First-principles data

Crystal & Space group & Case & Functional & Result \\
\hline
RbScTe2 & P-3m1 & - & DFT-HSE06 & calculated smallest valence-to-conduction band separation at the same k-point 1.93 eV \\
LiMnS2 & I41/amd & - & r2SCAN+rVV10 & formation energy -1.17 eV/atom \\
elpasolite Na$_{2}$LiAlH$_{6}$ & - & compare: elements & DFT-PBEsol & PBEsol equilibrium volume 9.66 Å3/atom; E$_{f}$ (PBEsol) -0.246 eV/atom \\
Tl$_{2}$Pb$_{3}$Se$_{4}$ & No. 164 & - & DFT-r2SCAN & magnetic moment 0.00 μB/atom \\